Calculated properties

r²SCAN on r²SCAN+rVV10 geometries run on aminated monoclinic HfO2(001) (bridging NH2: 3.8 nm⁻², bridging OH: 3.8 nm⁻²), surface Hf atom (bonded to 5 O and N, and to N of the adsorbate; 1.1 Å below the adsorbate-free surface's top heavy atom) beside intact adsorbed Hf(NMe2)4, surface coverage 0.95 nm⁻² (remark: the surface is metastable, as it has a lower form; at best metastable, as a reacted form is lower; less sure, as electrons probably drifted into a level that the hole pulls down) finished: Bader charge of Hf with the core hole (hole charge included) = 2.70 e